orthorhombic CrMn$_{2}$Mo$_{3}$V$_{6}$ (Cmmm) by DFT-PBEsol → density 8.132 g/cm³, mean distance to the nearest neighbour 2.531 Å, lattice constant a 4.175 Å, lattice constant b 12.51 Å, lattice constant c 5.907 Å, mean distance from Cr to its 8 nearest neighbours 2.520 Å